Simulation summary

Na2CuVO4 [Pc, #7] by DFT (r2SCAN) => ΔEf -2.03 eV atom⁻¹
InSeF [C2/m], (100) surface by r2SCAN+rVV10 => surface energy σ 0.14 J m-2